DFT results

Q: What does transition-state theory on rev-vdW-DF2//r2SCAN+rVV10 give for the reaction Hf(NMe2)4 → Hf(NMe2)3* + NMe2* (Hf(NMe2)4 = tetrakis(dimethylamido)hafnium) at a full inhibitor layer of aniline (bound by aniline → C6H6N* + H*; 1.7 per nm²), less one molecule per cell, on clean, unfunctionalized surface of amorphous HfO2 (1.19 nm² periodic slab, gas held at 10 Pa) (remark: not checked against measurements; from a constrained structure, not a true saddle; one patch of a glass that a learned potential made; other bonds change too; the constraint may raise the top; the reference layer relaxed to a lower form; with estimated vibrations)?
A: The base-10 logarithm of the per-site net rate in s⁻¹ at 150 °C, assuming no competing reactions is 2.4, the base-10 logarithm of the per-site net rate in s⁻¹ at 250 °C, assuming no competing reactions is 3.9 and the base-10 logarithm of the per-site net rate in s⁻¹ at 350 °C, assuming no competing reactions is 4.0.

Task: estimate the transition-state theory on ωB97M-V//r2SCAN+rVV10 result for the reaction O-[C10H23Si]* + HfCl4 → O-HfCl3* + [C10H23Si]Cl at a full inhibitor layer of (dimethylamino)dimethyl(octyl)silane (bound by SiMe2(nOct)(NMe2) + H* → SiC10H23* + C2H7N; 2.8 per nm²), less one molecule per cell, on amorphous SiO2 surface bearing 4.1 OH groups per nm² (1.45 nm² periodic slab, gas held at 10 Pa) (remark: not checked against measurements; an unconfirmed saddle; one patch of a glass that a learned potential made; the reference layer relaxed to a lower form; the separated products may be too high; the slab has a lower form; with estimated vibrations).
Answer: base-10 logarithm of the per-site net rate in s⁻¹ at 150 °C, assuming no competing reactions -11.9, base-10 logarithm of the per-site net rate in s⁻¹ at 250 °C, assuming no competing reactions -9.7 and base-10 logarithm of the per-site net rate in s⁻¹ at 350 °C, assuming no competing reactions -8.2

Task: estimate the transition-state theory on optB88-vdW//r2SCAN+rVV10 result for the reaction [C4H9S]* + Ta(NtBu)(NMe2)3 → NMe2* + [C4H9S]Ta(NtBu)(NMe2)2 (Ta(NtBu)(NMe2)3 = (tert-butylimido)tris(dimethylamido)tantalum) at a full inhibitor layer of butanethiol (bound by BuSH → C4H9S* + ½ H2; 6.1 per nm²) on bare W(110) surface (1.48 nm² periodic slab, gas held at 10 Pa) (remark: not checked against measurements; an inhibitor lifts off the surface, over an unknown barrier; from a constrained structure, not a true saddle; the final products' energy is unknown; with estimated vibrations).
Answer: base-10 logarithm of the per-site net rate in s⁻¹ at 150 °C, assuming no competing reactions -107.1, base-10 logarithm of the per-site net rate in s⁻¹ at 250 °C, assuming no competing reactions -87.9 and base-10 logarithm of the per-site net rate in s⁻¹ at 350 °C, assuming no competing reactions -74.9

Task: estimate the transition-state theory on rev-vdW-DF2//r2SCAN+rVV10 result for the reaction APTES → SiC9H23NO3* (in which the surface's N-Si bond parts; APTES = (3-aminopropyl)triethoxysilane) on a-Si3N4 slab terminated by NH2 (4.3 nm⁻²) and NH (4.3 nm⁻²) (1.16 nm² periodic slab, gas held at 10 Pa) (remark: this method missed its lab check on sticking probabilities; crowded by its periodic images; its edge-sharing tetrahedra may be unusually reactive; one patch of a glass that a learned potential made; other bonds change too; the product can fall back, so it assumes a further step that takes 1 s; the slab has a lower form).
Answer: base-10 logarithm of the per-site net rate in s⁻¹ at 450 °C, assuming no competing reactions -6.6

Q: What does transition-state theory on rev-vdW-DF2//r2SCAN+rVV10 give for the reaction MoO2Cl2 → MoOCl2* + O* at a full inhibitor layer of butylphosphonic acid (bound by BuPO3H2 → PC4H10O3* + ½ H2; 5.7 per nm²) on bare Ru(0001) (1.57 nm² cell, gas at 10 Pa) (remark: not checked against measurements; a higher saddle may lie on the way; an inhibitor lifts off the surface, over an unknown barrier; from a constrained structure, not a true saddle; includes a rearrangement of the surface; other bonds change too; the adsorbed precursor is ionized, so this holds only at about one per cell; the inhibitors move aside, over an unknown barrier; the product can fall back, so it assumes a further step that takes 1 s; the reference layer relaxed to a lower form; the top may be a constrained point on the way into the layer; with estimated vibrations)?
A: The base-10 logarithm of the per-site net rate in s⁻¹ at 250 °C, assuming no competing reactions is -12.8.

Task: estimate the transition-state theory on optB88-vdW//r2SCAN+rVV10 result for the reaction MoOF3* + H2 → MoHOF2* + HF on amorphous WO3 slab with 4.1 OH per nm², standing in for the native oxide on W, on which O-H* + MoOF4 → O-MoOF3* + HF has taken place (1.46 nm² periodic slab, gas held at 10 Pa) (remark: not checked against measurements; one patch of a glass that a learned potential made; the precursor's own reaction is doubtful).
Answer: base-10 logarithm of the per-site net rate in s⁻¹ at 150 °C, assuming no competing reactions -14.6, base-10 logarithm of the per-site net rate in s⁻¹ at 250 °C, assuming no competing reactions -10.8, base-10 logarithm of the per-site net rate in s⁻¹ at 350 °C, assuming no competing reactions -8.3 and base-10 logarithm of the per-site net rate in s⁻¹ at 450 °C, assuming no competing reactions -6.6

Task: estimate the transition-state theory on optB88-vdW//r2SCAN+rVV10 result for the reaction GaCl3 → GaCl2* + Cl* at a full inhibitor layer of aniline (bound by aniline → C6H6N* + ½ H2; 4.5 per nm²) on clean TiN(100) surface (1.78 nm² periodic slab, gas held at 10 Pa) (remark: not checked against measurements; from a constrained structure, not a true saddle; its electronic state is in doubt; other bonds change too; the product can fall back, so it assumes a further step that takes 1 s; the top may be a constrained point on the way into the layer; with estimated vibrations).
Answer: base-10 logarithm of the per-site net rate in s⁻¹ at 150 °C, assuming no competing reactions -9.1, base-10 logarithm of the per-site net rate in s⁻¹ at 250 °C, assuming no competing reactions -9.7 and base-10 logarithm of the per-site net rate in s⁻¹ at 350 °C, assuming no competing reactions -10.1

Q: What does transition-state theory on ωB97M-V//r2SCAN+rVV10 give for the reaction Hf(MeCp)2Me(OMe) → Hf(MeCp)2(OMe)* + Me* (Hf(MeCp)2Me(OMe) = methoxo(methyl)bis(methylcyclopentadienyl)hafnium) on Al2O3 (amorphous, 7.2 surface F per nm²) (2.22 nm² periodic slab, gas held at 10 Pa) (remark: r2SCAN+rVV10 missed its lab check on sticking probabilities; a lower path may exist; a structure isn't fully relaxed; one patch of a glass that a learned potential made; the product can fall back, so it assumes a further step that takes 1 s; the slab has a lower form; with estimated vibrations)?
A: The base-10 logarithm of the per-site net rate in s⁻¹ at 150 °C, assuming no competing reactions is -10.8, the base-10 logarithm of the per-site net rate in s⁻¹ at 250 °C, assuming no competing reactions is -8.7, the base-10 logarithm of the per-site net rate in s⁻¹ at 350 °C, assuming no competing reactions is -7.3 and the base-10 logarithm of the per-site net rate in s⁻¹ at 450 °C, assuming no competing reactions is -7.4.